Simulation summary

Crystal  Case  Functional  Remark  Restoring force on the departing fragment at 140.55 fs [eV/Å]  Restoring force on the departing fragment at 164.54 fs [eV/Å]  Restoring force on the departing fragment at 188.53 fs [eV/Å]  Restoring force on the departing fragment at 209.53 fs [eV/Å]  Restoring force on the departing fragment at 236.53 fs [eV/Å]
rearranged form of amorphous HfO2 with F, then modified (O replaced by 2 F: 3.3 per nm²)  recoil ejection of HfF from the surface, outward normal recoil of the entire HfF group, E = 15.31 eV (1 Hf-O + 5 Hf-F bonds to the substrate, Hf depth 2.21 Å from the topmost atom), 1.19 nm² lateral cell, 0 K, 1 trajectory, ejected fragment = kicked atoms + ligands carried along − any that split off  r2SCAN molecular dynamics  may be off, as the trajectory didn't conserve energy well; a learned potential made the glass  -2.10  -0.93  0.70  1.80  2.78